[LAK on r2SCAN geometries] low-density a-InGaZnO4 (ρ = 5.53 g/cm³), Zn atom (bonded to 4 O; 2.90 Å from the defect) at an O vacancy (charge +2; the missing O was bonded to 1 In and 2 Ga; nearest metals In at 2.3 Å, Ga at 2.5 Å, Zn at 2.9 Å, Ga at 3.1 Å and Ga at 3.5 Å) (remark: such values missed their lab check; a learned potential made the glass): ⁶⁷Zn C_Q = -11.0 MHz